{"compound": "AlPt₂Mg", "system": "(001)-oriented film, ca. 10 Å thick, in the ordered crystal's own setting, outermost Mg sites occupied by Cd", "method": "PBEsol", "remark": "doubtful", "DOS within ~0.2 eV of E_F [states/eV per atom]": 0.407}
{"compound": "hexagonal diamond Si", "space_group": "P63/mmc", "system": "(10-10) surface, 13.3 Å film, hydrogen-capped", "method": "PBEsol", "ionization energy [eV]": 4.5}